Computed values

ordered Mo₀.₅W₀.₅Pt₅ (space group C2/m); TPSS (remark: doubtful: it includes the strain energy of another functional's geometry); enthalpy of mixing ΔH_mix from the Cmmm end members WPt₅ and MoPt₅: -0.422 meV/atom